InGaPAs (Cm), (010) surface, 8.2 Å film; PET-OMat-S+D3(BJ) (machine-learned potential); surface energy 0.67 J/m2
Ruddlesden-Popper Ba2RuO4, (001) facet, film 13.6 angstroms in thickness; PBE; surface energy 0.37 J/m2
Ti2CoAl3 intermetallic (P4mm, no. 99), (110) facet, film 4.1 angstroms in thickness; PBE (remark: doubtful: it includes the strain energy of another functional's geometry); surface energy 1.67 J/m2
AuZr2 intermetallic (I4/mmm, no. 139), (001) facet, film 11.4 angstroms in thickness; LDA (VWN) (remark: doubtful: it includes the strain energy of another functional's geometry); surface energy 2.49 J/m2
MgCdZnO3 (magnesium cadmium zinc oxide) (P3m1, no. 156), (11-20) facet, film 6.2 angstroms in thickness; MACE-MPA-0 (machine-learned potential); surface energy 1.24 J/m2
arsenopyrite-type FeSbS, (010) facet, film 5.8 angstroms in thickness; PET-OMAD-S (machine-learned potential); surface energy 1.03 J/m2
Si3C2Ge (Imm2, no. 44), (100) facet, film 9.6 angstroms in thickness; PBEsol; surface energy 1.51 J/m2
ZrCuInBi intermetallic (P4/nmm, no. 129), (100) facet, film 6.3 angstroms in thickness; optB88-vdW (remark: doubtful: it includes the strain energy of another functional's geometry); surface energy 1.02 J/m2
SrZn2AsSb (P3m1, no. 156), (11-20) facet, film 8.7 angstroms in thickness; PBEsol; surface energy 0.53 J/m2
CuPt-ordered Ga2AsSb (R3m), (11-20) surface, 8.5 Å film; r²SCAN (remark: doubtful: it includes the strain energy of another functional's geometry); surface energy 0.56 J/m2
Pb2SSe (R-3m, no. 166), (11-20) facet, film 8.6 angstroms in thickness; PET-OMat-S (machine-learned potential); surface energy 0.24 J/m2
rock-salt vanadium carbide (Fm-3m, no. 225), (001) facet, film 6.3 angstroms in thickness; PBE; surface energy 1.23 J/m2; vs experiment: VC (Fm-3m): mean surface energy 1.35 J/m²
MgZnO2 (magnesium zinc oxide) (P3m1, no. 156), (11-20) facet, film 6.5 angstroms in thickness; PET-MAD-S 1.6 (machine-learned potential); surface energy 1.34 J/m2
yttrium tantalate (P2_1, no. 4), (100) facet, film 10.3 angstroms in thickness; SevenNet-0 (machine-learned potential); surface energy 0.97 J/m2
Ge2N2O (Cmc2_1, no. 36), (010) facet, film 5.8 angstroms in thickness; LDA (remark: doubtful: it includes the strain energy of another functional's geometry); surface energy 1.75 J/m2
niobium monocarbide (P6_3/mmc, no. 194), (0001) facet, film 6.7 angstroms in thickness; RPBE; surface energy 1.46 J/m2; vs experiment: NbC (Fm-3m): mean surface energy 2.35 J/m²